First-principles data

r2SCAN on r2SCAN+rVV10 geometries run on (2×1)-reconstructed Si(100) surface with each dimer atom capped by one H, Si atom (in C4H13N2Si; bonded to H and 2 N, and to Si of the surface) of the adsorbed product of the step Si-H* + SiH(NMe2)3 → Si-SiH(NMe2)2* + HNMe2, areal coverage of 0.85 per square nanometer (remark: the product may have lower forms) finished: Bader charge of Si (ground state) = 2.33 e, Bader charge of Si (with the core hole, counting its charge) = 1.58 e, adsorbate's gain of Bader electrons with the core hole (which overstates the charge transfer) = 0.90
r2SCAN on r2SCAN+rVV10 geometries run on amorphous SiO2 with 2.1 OSiMe3 and 2.1 OH per nm², surface Si atom (bonded to 4 O; 4.1 Å below the surface's top heavy atom; one of 6 alike) (remark: one small patch, and a learned potential made the glass; the surface is metastable, as it has a lower form) finished: Bader charge of Si (ground state) = 3.23 e, Bader charge of Si (with the core hole, counting its charge) = 3.50 e, range of the initial-state Si 2p3/2 shifts over the like atoms (highest less lowest) = 0.57 eV